First-principles data

crystal	case	theory	remark	¹⁷O quadrupolar coupling constant C_Q [MHz]
InGaZnO4 with an amorphous structure	O atom (bonded to 2 In and 1 Zn at 1.99 to 2.08 Å), non-defective cell, melt-quench realization 5	LAK on r2SCAN geometries	such values missed their lab check; a learned potential made the glass	2.78
In-Ga-Zn oxide (amorphous, 4:1:1 metal atomic ratio)	O atom (bonded to 4 In; 2.99 Å from the defect) at an O vacancy (charge 0; the missing O was bonded to 3 In and 1 Zn; nearest metals Zn at 1.9 Å, In at 2.0 Å, In at 2.1 Å, In at 2.3 Å and In at 3.7 Å)	HSE06 on r2SCAN geometries	such values missed their lab check; a learned potential made the glass; it may ionize in a larger cell	1.56
In2O3 with an amorphous structure	O atom (bonded to 3 In; 3.06 Å from the defect) at an O vacancy (charge 0; the missing O was bonded to 3 In; nearest metals In at 1.7 Å, In at 2.1 Å, In at 2.3 Å, In at 3.3 Å and In at 4.0 Å)	HSE06 on r2SCAN geometries	such values missed their lab check; a learned potential made the glass; the structure isn't a minimum in HSE06; it may ionize in a larger cell	5.00
amorphous In-Ga-Zn oxide (In:Ga:Zn = 1:1:4)	O atom (bonded to 1 Ga and 3 Zn; 2.90 Å from the defect) at interstitial H (charge -1; as a hydroxyl; nearest metals Zn at 2.5 Å, Zn at 2.6 Å, In at 2.7 Å, In at 2.8 Å and Zn at 2.9 Å)	LAK on r2SCAN geometries	such values missed their lab check; a learned potential made the glass; it may ionize in a larger cell; metals trap two of the electrons, and in HSE06 such forms are almost never as stable as charge +1	2.39